DFT results

r2SCAN + Boltzmann transport with electron-phonon scattering gives Li2AuSn (space group F-43m) (remark: this method missed its lab check) an electron-phonon resistivity ρ_e-ph at T = 295 K of 10.1 micro-ohm cm and an electron mean free path at 295 K, ρλ/ρ_ph of 11.8 nm.